Simulation summary

compound	symmetry	functional	calculated smallest valence-to-conduction band gap at the same k-point [eV]	expt.
ZnTe	F-43m	r²SCAN	1.790	band gap 2.26 eV (cubic, 300 K)